Computed values

| Formula | Space group | Case | Theory | d_min(Sn–P), q = +1 [angstrom] | Magnitude of the Sn displacement from its lattice site for defect charge +1 [angstrom] |
|---|---|---|---|---|---|
| cubic ordered Ga₀.₇₅Al₀.₂₅P | P-43m, no. 215 | Sn_Al defect, an ordered alloy | HSE06 | 2.48 | 0.00 |